| Compound | Space group | System | Method | Remark | Result |
|---|---|---|---|---|---|
| wurtzite-type AlN with beryllium substituted on 8.33% and tin on 8.33% of the cation sites | - | σ = 0, monodomain, single SQS configuration, Al40Be4Sn4N48 | LDA | not checked against measurements | piezoelectric tensor component e33 1.74 C m⁻²; piezoelectric tensor component e31 -0.67 C m⁻²; piezoelectric tensor component e15 -0.37 C m⁻²; effective e31 of a clamped film -1.24 C m⁻² |
| diamond cubic Si | Fd-3m | B on Si's site next to interstitial O, charge -1, atom: B with 4 Si at 2.03 to 2.09 Å, part of the defect | HSE06 ΔSCF on r²SCAN geometries | such values missed their lab check, which had only other elements; one k-point can split like atoms by about 0.3 eV | B 1s binding energy minus that of boron substituting for silicon in charge state -1 -0.28 eV |
| hexagonal SrAlSi | P-6m2 | at the r2SCAN equilibrium geometry | r²SCAN + SOC + Boltzmann transport with a constant mean free path | not checked against measurements | transverse orbital magnetoresistance ratio averaged over three axes for field times mean free path of 100 T nm 0.48 %; transverse orbital magnetoresistance ratio averaged over three axes for field times mean free path of 1000 T nm 24 %; relative resistivity change from orbital motion in a longitudinal magnetic field, averaged over three axes at Bℓ = 100 T nm 0.24 %; relative resistivity change from orbital motion in a longitudinal magnetic field, averaged over three axes at Bℓ = 1000 T nm 12 % |
| InAs (F-43m) with Si on 1.56% of the In sites (2.8×10²⁰ cm⁻³) | - | periodic array of neutral dopants, at the undoped r2SCAN+rVV10 lattice, no spin-orbit coupling | LAK on r²SCAN geometries | the same calculation in HSE06 missed its lab check | theoretical band gap change of the undoped host at the same electron concentration in a jellium background -0.004 eV |
| bond-breaking attack by aqueous H2O2, whose O–O bond stays intact, on the Al–O bond of the Al-silicate model cluster Al(OH)2(H2O)–OSi(OH)3 | - | with 3 extra explicit water molecules and 1 M etchant, route where the new group first attaches to the metal | ωB97M-V/C-PCM//B3LYP-D4 | this method missed its lab check; includes the metal's uptake of water; the metal may hold too few waters; forms with a further bridge, which can be much lower, were left out | free energy of intermediate 3 with respect to the isolated reactants at 25 °C (bond not yet cleaved, metal bearing a new group other than water) 25.4 kJ/mol; ΔG(TS4) vs. separated reactants (Al–O cleavage, 25 °C) 45.2 kJ/mol; relative Gibbs energy of the post-reaction complex (25 °C, separated reactants as zero) 19.5 kJ/mol |
| argutite (germanium(IV) oxide) | - | Co substitutional on Ge (Co_Ge), energetically preferred configuration in each charge state | r²SCAN | not checked against measurements | Ω_rel for q = -2 with E_F at the valence-band maximum 7.3 Å³; charge-state -2 relaxation volume, Fermi level pinned to the conduction band edge -9.1 Å³ |
| electron-induced ion-pair dissociation of gaseous LaCl3(PH3) into PH3⁺ and LaCl3⁻ | - | - | CCSD(T)//ωB97X-D3(BJ) | not checked against measurements | thermochemical threshold at 0 K 8.98 eV |
| amorphous-phase In2O3 | - | O atom (neighbours In at 2.02 Å (which has 5 O), In at 2.03 Å (6 O), In at 2.06 Å (5 O)), defect-free, melt-quenched sample 2, broadened by 1 eV, energy scale aligned to the experimental peak of ZnO | LAK with a full core hole on r²SCAN geometries | not checked against measurements; a learned potential made the glass | X-ray absorption cross-section σ at O K-edge peak 1 of 3 0.88 Mb; O K-edge XAS peak cross-section (peak 2 of 3) 0.73 Mb; O K-edge NEXAFS cross section at the 3rd of 3 maxima 0.41 Mb |
| B3 (zinc blende) GaN substitutionally doped with 8.33 cation% Zn and 8.33 anion% O | - | cell and ions relaxed to zero stress, single Ga44Zn4N44O4 SQS cell | r²SCAN+rVV10 | - | effective coordination number of Ga 4.0; average first-shell bond length of Ga 1.940 Å; effective coordination number of Zn 3.9; average first-shell bond length of Zn 2.006 Å; effective coordination number of O 3.8; average first-shell bond length of O 1.992 Å |
| magnesium–titanium neutral-atom pair in isolation | - | unrestricted formalism, lowest electronic state obtained | scalar-relativistic LDA | unlike r2SCAN's | N_α − N_β at R = 1.5 Å 0.00 |
| tetragonal Mg2Ir5GeB2 | P4/mbm | at the r2SCAN equilibrium geometry | HSE06 + Boltzmann transport with a constant relaxation time | the same calculation in r2SCAN missed its lab check on Hall coefficients for a constant mean free path; a component's sign depends on the scattering that is assumed; so anisotropic that a polycrystal's value can lie far from the mean | low-field Hall coefficient R_0 for H ∥ a at T = 295 K 3.15 ×10⁻¹⁰ m³/C; ordinary weak-field Hall coefficient at 295 K with the field along the c axis (negative for electron-like carriers) 9.31 ×10⁻¹⁰ m³/C; ordinary ⟨R_H⟩ (295 K, B → 0, orientation average) 5.20 ×10⁻¹⁰ m³/C |
| a vacancy of Te beside a vacancy of Te in the same plane in free-standing monolayer 2H-MoTe2 | - | - | HSE | not checked against measurements | ΔH_f (neutral, Δμ_Te = 0, bulk Te reference) 5.10 eV; formation energy of the neutral defect under Mo-rich conditions 4.10 eV; formation energy of the neutral defect under Te-rich conditions 5.10 eV |
| amorphous indium gallium zinc oxide with an atomic ratio of In:Ga:Zn = 4:1:1 | - | In atom (bonded to 5 O; to 6 O without the defect; 2.26 Å from the defect) at an O vacancy (charge 0; the missing O was bonded to 2 In and 2 Ga; nearest metals Ga at 1.5 Å, Ga at 1.7 Å, In at 2.3 Å, In at 2.4 Å and Ga at 3.4 Å) | r²SCAN | such values missed their lab check, which had only other elements; a learned potential made the glass; the structure isn't a minimum in HSE06 | ¹¹⁵In C_Q 120 MHz; asymmetry parameter η of the electric field gradient tensor 0.62 |
| wurtzite ZnO with Be on 25% of the cation sites | - | (0001) film at 0% biaxial strain, one quasi-random Zn36Be12O48 cell | r²SCAN+rVV10 | not checked against measurements | longitudinal bulk acoustic wave velocity along the c axis, open circuit 7.01 km/s |
| cubic SrNbO3 | - | at the r2SCAN equilibrium geometry | r²SCAN + SOC + Boltzmann transport with a constant relaxation time | the same calculation in r2SCAN missed its lab check on Hall coefficients for a constant mean free path | ordinary low-field Hall coefficient R_H at 295 K (negative for electrons) -3.03 ×10⁻¹⁰ m³/C |
| c-boron nitride | - | O substitutional on N (O_N), charge 0, spin 1/2, about Td symmetry, nucleus: B with 4 N at 1.56 to 1.57 Å, 2.56 Å from the atom with the most spin, mean of 12 alike | PBEsol on HSE06 geometries | this charge is never the stable one; may not be the lowest state of this charge; not fully relaxed; the cell is far too small for this state | isotropic component of the boron-11 hyperfine interaction 0.23 MHz; axial part b of the boron-11 hyperfine tensor (where A∥ = a + 2b) 0.55 MHz; C_Q(¹¹B) 0.16 MHz; local spin population from Voronoi analysis 0.010 electrons |